Simulation summary

We ran DFT (PBEsol) on SiO2 [P6222] (+0.5% biaxial strain in the (0001) plane) and found that its strain perpendicular to the (0001) plane is -0.603 %.

When barium silver zirconium telluride (BaAg₂ZrTe₄) [Cmm2, no. 35] (+2% uniaxial strain parallel to [100]) is calculated with DFT (PBE), the lattice parameter along the a axis is 8.995 Å, the b is 10.61 Å, the lattice constant c is 5.993 Å, the density ρ is 5.545 g/cm³, the average nearest-neighbour interatomic distance is 2.851 Å and the shortest Zr nearest-neighbour distance is 2.731 Å.

We ran PBE+rVV10L on hcp Ge [P63/mmc] (remark: doubtful) and found that its mean Fermi velocity ⟨vF⟩ is 13.19 10⁵ m/s.

When RuCo2PdSi8 [P4/mmm] is calculated with MACE-MPA-0 (machine-learned potential), the isotropic shear modulus μ (Hill approximation) is 40.74 GPa, the polycrystalline Young's modulus (Hill) is 113.0 GPa, the c11 is 210.2 GPa, the c12 is 131.9 GPa, the c13 is 152.9 GPa and the c33 is 198.4 GPa.

When sodium calcium nickel fluoride (NaCaNi₂F₇) [Imma, no. 74] is calculated with PBE+U, the lattice parameter along the a axis is 7.244 Å, the b is 7.454 Å and the lattice constant c is 10.37 Å.

When MnCoPdNi intermetallic [Pmm2, no. 25] (-1% isotropic strain within the (010) plane) is calculated with DFT (PBEsol), the total magnetic moment per atom is 1.52 μB/atom.

We ran MACE-MPA-0 (machine-learned potential) on HfMgSi₂O₇ [C2, no. 5] (+1.5% uniaxial strain parallel to [010]) and found that its strain-induced change in total energy is 1.332 meV atom⁻¹ and its uniaxial tensile stress (negative in compression) is 2.419 GPa.

We ran GW (G0W0 from PBE) on Mo2SSe2Te [P3m1] (+0.8% biaxial strain in the (0001) plane) and found that its calculated Eg is 0.72 eV.

We ran GW (G0W0 from PBE) on HP3-SiS₂ (-0.8% isotropic strain within the (001) plane) and found that its calculated Eg is 4.56 eV.

When InGaSeTe [R3m] is calculated with PET-OMAD-S+D3(BJ) (machine-learned potential), the c44 is 16.23 GPa.

We ran PET-OMat-S (machine-learned potential) on titanium niobium nitride (Ti₃NbN₄) [R-3m, no. 166] and found that its compression modulus is 273 GPa.

We ran DFT (PBEsol) on W2MoO9 [Cmmm] (+2.4% biaxial strain in the (001) plane) and found that its lattice parameter along the a axis is 7.585 Å, its b is 13.10 Å, its lattice constant c is 3.792 Å, its density ρ is 5.354 g/cm³, its average nearest-neighbour interatomic distance is 1.917 Å and its shortest Mo nearest-neighbour distance is 1.896 Å.